Pt3Al (Pm-3m), +1.6% biaxial strain in the (110) plane
functional: DFT-HSE06
lowest optical phonon at the zone centre (negative if imaginary): 89.71 cm⁻¹

Cs3RbTe2 (P-4m2), -0.75% biaxial strain in the (001) plane
functional: DFT-r2SCAN
lowest optical phonon at the zone centre (negative if imaginary): 36.88 cm⁻¹
mean electronic relative permittivity: 3.283
long-wavelength refractive index (mean over directions): 1.812
birefringence (extraordinary less ordinary index): 0.004